First-principles data

CsAgTeS3(001) slab [#14], 12.2 Å film; HSE; calculated E_gap 0.52 eV [expt.: bulk CsAgTeS3 (β-KAgTeS3 type): band gap = 2.4 eV]
Ru3Ir2NiAl2, film, in (110) orientation,, about 8 Å thick (on the ordered crystal's own axes); vdW-DF-cx; DOS within ~0.2 eV of EF 1.040 states/eV per atom
Sb2Se3 [#11], point defect Br_Se (site 3 of 3), 1 in 24; r²SCAN (remark: doubtful: the cells may differ in a second way, such as a distortion that only some of them made, so their differences needn't come from the stated change); a-axis length 6.535 angstrom; cell parameter along the b axis 4.125 angstrom; lattice parameter c 11.34 angstrom; ⟨d⟩ from the doped site to its 5 NNs 3.288 angstrom; volumetric strain based on volume per atom 1.958 %
Co3Ni8 [#12]; GGA-PBEsol; net magnetization 0.92 μ_B/atom
KAs2(110) slab [#12], 13.7 Å film; r²SCAN; calculated minimum direct energy gap 0.786 eV
SrFeO2Cl(110) slab [#12], 10.8 Å film; r²SCAN (remark: not the ground state); maximum local spin moment 3.914 Bohr magnetons
Y2CuO4(110) slab [#64], 4.9 Å film; HSE (remark: doubtful: it includes the strain energy of another functional's geometry); surface energy per unit area 1.66 J/m2
ScHf2Fe9 [#166], point defect V_Fe⁰ (site 1 of 3), 36-atom cell, from the pure elements; r²SCAN; ΔEf 2.83 eV
Sc2Co3Si [#194], point defect In_Si, 1 in 6; MACE-MPA-0 (machine-learned potential); energy of substitution 2.44 eV
Ti3Se5 [#2], point defect V_Se⁰ (site 4 of 5), 32-atom cell; r2SCAN+SOC; DOS within ~0.4 eV of EF 0.710 states/eV per atom
Ag3In4Sn [#156], point defect Pb_In (next to 3 Ag and 9 In), 1 in 16; rev-vdW-DF2 (remark: doubtful: it includes the strain energy of another functional's geometry); energy of substitution 0.23 eV
HfS(110) slab [#109], 13.1 Å film; r²SCAN (remark: doubtful: the gap is so narrow that the bands may be crossed or inverted); calculated minimum direct energy gap 0.287 eV